Simulation summary

Within VASP (PBEsol, Makov-Payne), three-coordinate oxygen vacancy neighboring tin and lanthanum in the polar HfO$_{2}$ polymorph at a relative chemical potential Δμ(O) of −2 eV is found to have a first-electron trap depth of 2.67 eV, a relaxation energy E$_{rel}$ of the first electron of 1.14 eV, a U (correlation energy) of -0.195 eV and an E$_{B}$ of 0.838 eV.